α-cristobalite SiO2(101) with 4.9 single silanols per nm², etch step (*O)SiF2(CH3) + HCl(g) → *OH + SiClF2(CH3)(g) (HCl breaking the last Si-O back bond), 1.63 nm² cell | transition-state theory on HSE06-D3(BJ)//r²SCAN+rVV10 with a ωB97M-V cluster correction (remark: r2SCAN+rVV10 missed its lab check on barriers) | log10 of the rate of crossing the barrier in s⁻¹ (from the gas at 1 Torr, per free site, 25 °C) -15.7 | log10 of the rate of crossing the barrier in s⁻¹ (from the gas at 1 Torr, per free site, 250 °C) -8.2 | log10 of the rate of crossing the barrier in s⁻¹ (from the gas at 1 Torr, per free site, 600 °C) -4.1 | log10 of the rate constant of crossing the barrier in s⁻¹ (from the adsorbed state, 25 °C) -11.1 | log10 of the rate constant of crossing the barrier in s⁻¹ (from the adsorbed state, 250 °C) -1.4 | log10 of the rate constant of crossing the barrier in s⁻¹ (from the adsorbed state, 600 °C) 3.8
rutile SnO₂(110), hydroxylated with 4.7 terminal OH/nm² and 4.7 bridging OH/nm², reaction OH* + N2H4 → NHNH2* + H2O (surface group's replacement), slab model with a 1.29 nm² lateral cell | transition-state theory on HSE06-D3(BJ)//r²SCAN+rVV10 (remark: not checked against measurements; a spin crossing wasn't calculated; charge probably enters the slab's conduction band, so it's sensitive to the k-mesh and method; its electronic state is in doubt; sensitive to the slab's thickness) | log10 of the rate of crossing the barrier in s⁻¹ (from the gas at 1 Torr, per free site, 100 °C) -6.9 | log10 of the rate of crossing the barrier in s⁻¹ (from the gas at 1 Torr, per free site, 200 °C) -5.0 | log10 of the rate of crossing the barrier in s⁻¹ (from the gas at 1 Torr, per free site, 300 °C) -3.7 | log10 of the rate of crossing the barrier in s⁻¹ (from the gas at 1 Torr, per free site, 400 °C) -2.8 | log10 of the rate constant of crossing the barrier in s⁻¹ (from the adsorbed state, 100 °C) -4.0 | log10 of the rate constant of crossing the barrier in s⁻¹ (from the adsorbed state, 200 °C) -0.4
Si₀.₅Ge₀.₅(100)-(2×1):H (one H per dimer atom), etch step (*Ge)2(*SiH)Ge• + HCl(g) → (*Ge)2(*SiH)GeCl + H(g) (the dangling bond taking Cl from HCl), simulation box with 1.22 nm² in-plane area | transition-state theory on r²SCAN+rVV10 (remark: this method missed its lab check on barriers; one random arrangement of the alloy; semilocal DFT tends to lower or remove radicals' barriers) | log10 of the rate of crossing the barrier in s⁻¹ (from the gas at 1 Torr, per free site, 25 °C) -7.6 | log10 of the rate of crossing the barrier in s⁻¹ (from the gas at 1 Torr, per free site, 250 °C) -2.4 | log10 of the rate of crossing the barrier in s⁻¹ (from the gas at 1 Torr, per free site, 600 °C) 0.5 | log10 of the rate constant of crossing the barrier in s⁻¹ (from the adsorbed state, 25 °C) -1.9 | log10 of the rate constant of crossing the barrier in s⁻¹ (from the adsorbed state, 250 °C) 4.7
AlSb (110) surface, otherwise clean, reaction H2(g) + Cl* → H* + HCl(g) (exchange with a surface group; the molecule's H atom bonds to the surface group's Cl atom, and the rest of the molecule stays on the surface) at a surface Al atom, H on an adjacent Sb, 1.61 nm² surface cell | transition-state theory on r²SCAN+rVV10 (remark: not checked against measurements) | log10 of the rate of crossing the barrier in s⁻¹ (from the gas at 1 Torr, per free site, 400 °C) -8.7 | log10 of the rate of crossing the barrier in s⁻¹ (from the gas at 1 Torr, per free site, 550 °C) -6.4 | log10 of the rate of crossing the barrier in s⁻¹ (from the gas at 1 Torr, per free site, 700 °C) -4.8
chlorine-passivated Si(100)-2×1 surface with one chlorine atom on each dimer atom, etch step Cl2(g) → Cl (held as an anion, near the surface but with no covalent bond to it) + Cl (on the site's own Si and its neighbour Si), with the surface's Si-Si parted (the first reaction of Cl2 near the Si-Ge back bond of (*Ge)(*Si)(*SiCl)SiCl; Ge in place of one of the site's Si neighbours), simulation box with 1.18 nm² in-plane area | transition-state theory on r²SCAN+rVV10 (remark: this method missed its lab check on barriers; another bond may react more easily) | log10 of the rate of crossing the barrier in s⁻¹ (from the gas at 1 Torr, per free site, 25 °C) -6.1 | log10 of the rate of crossing the barrier in s⁻¹ (from the gas at 1 Torr, per free site, 250 °C) -2.4 | log10 of the rate of crossing the barrier in s⁻¹ (from the gas at 1 Torr, per free site, 600 °C) -0.3 | log10 of the rate constant of crossing the barrier in s⁻¹ (from the adsorbed state, 25 °C) 0.9 | log10 of the rate constant of crossing the barrier in s⁻¹ (from the adsorbed state, 250 °C) 5.5
OH/H-terminated Ge(100)-(2×1) (one of each per dimer, all OH on one side of the row), etch step (*Ge)2(*GeH)Ge(OH) + H2O(g) → (*Ge)(*GeH)Ge(OH)2 + *GeH (H2O breaking the Ge-Ge back bond), at the Ge whose 2.45 Å bond ruptures, initially bound to O at 1.80 Å and to Ge at 2.44, 2.45 and 2.52 Å, lateral cell area 1.28 nm² | transition-state theory on HSE06-D3(BJ)//r²SCAN+rVV10 (remark: r2SCAN+rVV10 missed its lab check on barriers) | log10 of the rate of crossing the barrier in s⁻¹ (from the gas at 1 Torr, per free site, 25 °C) -16.2 | log10 of the rate of crossing the barrier in s⁻¹ (from the gas at 1 Torr, per free site, 250 °C) -8.3 | log10 of the rate of crossing the barrier in s⁻¹ (from the gas at 1 Torr, per free site, 600 °C) -4.0 | log10 of the rate constant of crossing the barrier in s⁻¹ (from the adsorbed state, 25 °C) -16.0 | log10 of the rate constant of crossing the barrier in s⁻¹ (from the adsorbed state, 250 °C) -3.9 | log10 of the rate constant of crossing the barrier in s⁻¹ (from the adsorbed state, 600 °C) 2.6
(111) surface of diamond covered with hydrogen except at the reaction site, reaction H(g) + SiH2Cl* → SiH2* + HCl(g) (abstraction by a radical) at a surface C atom, H on an adjacent C, 0.88 nm² surface cell | transition-state theory on r²SCAN+rVV10 (remark: this method missed its lab check on barriers) | log10 of the rate of crossing the barrier in s⁻¹ (from the gas at 1 Torr, per free site, 700 °C) 3.8 | log10 of the rate of crossing the barrier in s⁻¹ (from the gas at 1 Torr, per free site, 900 °C) 4.1 | log10 of the rate of crossing the barrier in s⁻¹ (from the gas at 1 Torr, per free site, 1100 °C) 4.4
bare (110) surface of GaAs, etch step PF3(g) → F (on 1 Ga) + PF2 (on 1 As) (PF3 breaking its P-F bond), simulation box with 1.35 nm² in-plane area | transition-state theory on HSE06-D3(BJ)//r²SCAN+rVV10 (remark: not checked against measurements) | log10 of the rate of crossing the barrier in s⁻¹ (from the gas at 1 Torr, per free site, 25 °C) -2.4 | log10 of the rate of crossing the barrier in s⁻¹ (from the gas at 1 Torr, per free site, 250 °C) -0.8 | log10 of the rate of crossing the barrier in s⁻¹ (from the gas at 1 Torr, per free site, 600 °C) 0.3 | log10 of the rate constant of crossing the barrier in s⁻¹ (from the adsorbed state, 25 °C) 0.0 | log10 of the rate constant of crossing the barrier in s⁻¹ (from the adsorbed state, 250 °C) 5.3 | log10 of the rate constant of crossing the barrier in s⁻¹ (from the adsorbed state, 600 °C) 8.1